Simulation summary

[PW91] ordered Zr0.5Ti0.5Si (Pmn2_1), (010) slab, 20.3 Å slab (remark: doubtful: it includes the strain energy of another functional's geometry): surface energy σ = 2.39 J m⁻²
[revPBE] Ir2P, (111) film, about 10 Å thick: electronic density of states near the Fermi level (within about 0.2 eV) = 0.344 states/eV per atom
[SevenNet-0 (machine-learned potential)] SbSeI (antimony selenoiodide) (Pnma), neutral V_Se, relative to the pure elements, supercell of 24 atoms (remark: doubtful: it includes the strain energy of another functional's geometry): defect formation enthalpy ΔHf = 0.95 eV
[PBE+D3(BJ)] ordered W0.5Mo0.5S2 (R3m), biaxially strained by +1% in the (0001) plane: cell parameter a = 3.185 angstrom, cell parameter along the c axis = 35.89 angstrom
[optB86b-vdW] B2 NiAl (Pm-3m), (110) surface, 4.0 Å film (remark: doubtful: it includes the strain energy of another functional's geometry): surface energy σ = 1.89 J m⁻²
[PBEsol] InGa5As6 (Cm), (010) slab, 18.2 Å slab: EA = 4.21 eV
[r²SCAN] ZrSnTi2Se8, two-dimensional (2D) nanosheet (remark: doubtful: it includes the strain energy of another functional's geometry): ΔE_mix vs. isostructural 2D ZrTiSe4 and 2D SnTiSe4 = 9.158 meV atom⁻¹
[r²SCAN] Ti6Ir7Al16 (Fm-3m), neutral Ti_Ir (site 2 of 2), 29 atoms per supercell: electronic density of states near the Fermi level (within about 0.4 eV) = 0.539 states/eV per atom
[PBE] wurtzite GaAs (P63mc), (10-10) surface, 13.8 Å film: computed band gap = 0.82 eV; vs measured: bulk GaAs (zincblende, F-43m): band gap 1.43 eV
[revPBE] TaWMo (Fmm2) (remark: doubtful: it includes the strain energy of another functional's geometry): enthalpy of formation = -0.05 eV per atom
[rev-vdW-DF2] WMoS2Te2 (Cm), sheet, 2 layers: ionization potential = 5.20 eV
[PBE] NaSi2 (P4_132), (001) slab, 8.0 Å slab (remark: doubtful: it includes the strain energy of another functional's geometry): surface energy σ = 0.48 J m⁻²
[PBEsol] In2Ga2AlAs5 (R3m), neutral Ga-on-In antisite (site 1 of 2), 40-atom cell: computed occupied-unoccupied gap = 0.047 eV
[PBEsol] InScO3 (R3c), (11-20) slab, 10.9 Å slab (remark: doubtful: it includes the strain energy of another functional's geometry): surface energy σ = 1.40 J m⁻²
[PBE] CuZnS2 (P3m1): atomic volume = 18.9 Å³/atom
[PBEsol] Cd2PI (R3m), (11-20) slab, 6.5 Å slab: surface energy σ = 0.28 J m⁻²
[PBEsol] ordered Hf0.5Ti0.5Si (P2_1/m), (010) slab, 5.6 Å slab: work function φ = 4.02 eV
[rVV10] Bi3Sb5S6Se6, two-dimensional (2D) nanosheet: ΔE_mix vs. isostructural 2D Bi4S3Se3 and 2D Sb4S3Se3 = -5.450 meV atom⁻¹
[r²SCAN] D023 hafnium trialuminide, (100) slab, 5.9 Å slab: electronic density of states near the Fermi level (within about 0.2 eV) = 0.524 states/eV per atom
[PBEsol] Ba2Pb2Zr3NbO12 (I4mm): atomic volume = 14.2 Å³/atom
[PBEsol] ordered PbTe0.5S0.5 (P4/mmm), Sb_Te, on 1 of 8 sublattice sites: ΔE_sub = 1.15 eV
[PET-OMAD-S (machine-learned potential)] PtPdSi2 (Pmn21): atomic volume = 14.7 Å³/atom
[r2SCAN+D3(BJ)] ScSbSeTe2 (R3m), two-dimensional (2D) nanosheet, 2-layer-thick film: average distance from each atom to its closest neighbor = 2.851 angstrom, thickness between the outermost atoms = 16.99 angstrom, average layer-to-layer distance = 10.03 angstrom
[PBEsol] triclinic potassium iodate, Si_I (site 4 of 4), doped with 25% silicon: total spin magnetic moment of the cell = 0.901 μ_B, maximum local spin moment = 0.154 μ_B